Calculated properties

HSE predicts that BaSrGe4P4 [P2/m, no. 10] (remark: doubtful: it includes the strain energy of another functional's geometry) has an excess enthalpy over a mechanical mixture of R-3m SrGe2P2 and R-3m BaGe2P2 of 2.329 meV/atom.